First-principles data

Q: What does r²SCAN give for Au2BaO4 (#88)?
A: The magnetic moment is 0.00 μB/atom.